At the HSE06 hybrid DFT level, cubic Ag4(SeO3)Se [No. 198] shows a net spin moment of 0.00 μB/atom.